DFT results

We ran r²SCAN+rVV10 on the band of the Si-Si stretch of SiH3 bonded to Si (mixed with the Ge-Si stretch of SiH2 bonded to Ge and Si; one mode per cell) at the reacting site after the step Si2H6(g) → Si2H5* + H* (at two bonded surface atoms (bare Ge and bare Ge)) on H-terminated Ge(110) (apart from the reaction site) (1.4 nm² supercell) (remark: not checked against measurements; the product may have lower forms) and found that its infrared band strength per cell for out-of-plane polarisation is 1.2 km/mol.

We ran r²SCAN + harmonic transition-state theory on near-interfacial V_O in model 2 of an amorphous HfO2/SiO2 bilayer, both layers amorphous (5.3 Å into the amorphous SiO2 from interface 1, total charge 0, reaction: Si-Si + H2 → Si-H + H-Si) (remark: one path at one site in one model; only H's modes are counted; no tunnelling; not checked against measurements) and found that its forward H/D kinetic isotope effect at 125 °C is 1.7, its forward H/D kinetic isotope effect at 400 °C is 1.8, its KIE (k_H/k_D) of the reverse reaction at 125 °C is 2.5 and its KIE (k_H/k_D) of the reverse reaction at 400 °C is 1.9.

When the point defect Ti(La) in hexagonal La2O3 (total magnetic moment 0 μB for q = +1 and 1 μB for q = 0) is calculated with HISS (remark: such values missed their lab check), the E(q = +1, R_eq of q = 0) − E(q = +1, R_eq of q = +1) is 1.62 eV, the Huang–Rhys factor in charge state +1, starting from the geometry of charge state 0 is 36, the effective phonon frequency ħΩ for charge state +1 in the +1/0 configuration coordinate diagram is 42 meV, the E(q = 0, R_eq of q = +1) − E(q = 0, R_eq of q = 0) is 1.62 eV, the Huang–Rhys factor in charge state 0, starting from the geometry of charge state +1 is 40 and the effective phonon frequency ħΩ for charge state 0 in the +1/0 configuration coordinate diagram is 37 meV.

We ran r²SCAN+rVV10 on the reaction Al-N + CH3OH → Al-OCH3 + H-N of one molecule with one Al-N bond in glassy AlN (at one 1.9 Å bond picked for a low transition state, with the attacked Al bonded to 4 N, and the leaving N to 5 Al at angles of 85°, 96°, 104° and 133° to the bond) (remark: a learned potential made the glass; other bonds change too; rough, as the saddle's unstable mode wasn't resolved; the attacked bond doesn't fully break) and found that its zero-point correction to E_TS, with the free gas and the empty glass as reference is 0.07 eV.

We ran RPBE//rev-vdW-DF2 on the reaction Ni(CH2CHCH2)2* → Ni(CH2CHCH2)* + CH2CHCH2* on Ni-terminated δ-Ni2Si(100) (axes b < a < c) precovered with 7.6 H per nm² (1.05 nm² surface supercell) and found that its forward activation barrier from the adsorbed reactant is 0.04 eV and its saddle-point energy with respect to the gaseous reactant is -0.67 eV.

We ran RPBE + harmonic transition-state theory on rescaled r²SCAN geometries and vibrations on interstitial helium diffusion in W (Pm-3n) (remark: not checked against measurements; rough, as the barrier is comparable to kT; most of the impurity would be trapped at vacancies, so a measured diffusivity would be lower) and found that its common logarithm of the diffusion constant in m² s⁻¹ at 100 °C is -8.2, its common logarithm of the diffusion constant in m² s⁻¹ at 400 °C is -7.7, its common logarithm of the diffusion constant in m² s⁻¹ at 800 °C is -7.5, its diffusion activation energy Q (from the slope of the Arrhenius plot at 400 °C) is 0.08 eV and its log10 D_0 (D_0 in m²/s, T = 400 °C) is -7.1.

When an In atom (bonded to 4 O and 2 H; to 5 O without the defect; 1.85 Å from the defect) at an O vacancy holding two H (charge 0; as two H on metals; the missing O was bonded to 3 In and 1 Zn; nearest metals In at 2.0 Å, In at 2.1 Å, In at 2.4 Å, Zn at 2.7 Å and In at 3.3 Å) in amorphous In-Zn oxide (In:Zn = 2:1) is calculated with LAK on r²SCAN geometries (remark: such values missed their lab check, which had only other elements; a learned potential made the glass), the ¹¹⁵In quadrupole coupling C_Q (eQV_zz/h) is 109 MHz.

When a Ti atom (bonded to 5 N at 2.02 to 2.17 Å and 1 O at 2.18 Å; bonded to the added O; 4.2 Å into the electrode from the electrode's outer plane) at O on N's site (4.2 Å into the electrode from the electrode's outer plane) in a stack of (010)-oriented monoclinic HfO2 between two (001)-oriented TiN electrodes is calculated with LAK ΔSCF on r²SCAN geometries (remark: atoms' shifts narrowly missed their lab check; one small model of the interface; the stack has a lower, rebuilt form), the ΔBE (Ti 2p, same atom, with defect minus without) is -0.03 eV.

We ran HSE06 hybrid DFT on the B(Si)–Mg(Si) complex in 4H-SiC (4H polytype, charge 0, spin 3/2, on the quasi-cubic site of Si and the quasi-cubic site of Si, about C1 symmetry, nucleus: Mg with 4 C at 2.12 to 2.16 Å, part of the defect, 2.12 Å from the atom with the most spin) (remark: the ground state is unsure; the sign means little, as η is near 1) and found that its C_Q(²⁵Mg) is 3.40 MHz and its quadrupole asymmetry parameter is 0.99.

When a Ga atom (bonded to 5 O; 3.00 Å from the defect) at interstitial H (charge -1; as H on metal; nearest metals Ga at 1.8 Å, In at 2.0 Å, In at 2.1 Å, Ga at 3.0 Å and Ga at 3.6 Å) in amorphous In-Ga oxide (In:Ga = 1:2) is calculated with r2SCAN meta-GGA (remark: not checked against measurements; a learned potential made the glass; usually not the lowest form at this charge; without the cell's charged background, about 0.2 eV higher per unit of positive charge; with the core hole its sign may differ), the initial-state Ga 1s binding energy relative to the average for gallium in the defect-free film is -0.48 eV and the ΔE_B(Ga 1s, initial state) with respect to the same site in the defect-free cell is -0.11 eV.

When H2O2* → OOH* + H* over Mo(110) carrying 1.1 PhMe/nm² (1.75 nm² surface supercell) is calculated with RPBE//rev-vdW-DF2 (remark: only an estimate, as no saddle converged; a reactant or product has no intact minimum; the clean surface's cell may differ in width; the clean surface's value is doubtful), the TS energy shift, covered minus clean surface, gas-referenced is 0.09 eV.

When an O atom (bonded to 3 Ga; 3.56 Å from the defect) at interstitial H (charge -1; as a hydroxyl; nearest metals Ga at 2.5 Å, Ga at 2.5 Å, Ga at 2.8 Å, Ga at 2.9 Å and Ga at 3.1 Å) in non-crystalline Ga2O3 is calculated with r2SCAN meta-GGA (remark: such values missed their lab check; a learned potential made the glass; metals trap two of the electrons), the ¹⁷O C_Q is 6.02 MHz and the η (EFG) is 0.38.